Formula, Symmetry, System, Functional, Result
HfTiSi4, P21/m, "neutral Si vacancy (site 2 of 4), 24-atom cell", DFT (PBEsol), average outward movement of the atoms coordinating the defect site -0.012 Å; maximum host-atom displacement 0.087 Å
(010)-oriented TiGe2 surface, Immm, film thickness 5.3 Å, DFT (PBEsol), specific surface energy 1.61 J m-2
Hf3Rh3Si2Ge, P-6, -, DFT (PBE), volume 16.1 Å3/atom
(110)-oriented θ-Al2O3 surface, C2/m, film thickness 11.4 Å, PBE+D3(BJ), ionization potential (IP) 6.49 eV
PdNi2, P-3m1, -, SevenNet-l3i5 (machine-learned potential), volume 12.7 Å3/atom
WMoO6, P4mm, "Ta-on-W substitution (Ta(W)), site fraction 1/4", DFT (PBEsol), "lattice parameter a 5.325 Å; lattice parameter c 3.967 Å; doped-site bond distance d_avg, averaged over the 5 nearest neighbours 1.936 Å; change in average atomic volume 0.870 %"
Na2TaNbO6, R3, -, DFT (PBEsol), me* 0.61 m_0
LaCuGa3, I4mm, "neutral La vacancy (V(La)), 25-atom supercell, elemental reference states", DFT (PBEsol), ΔEf 4.28 eV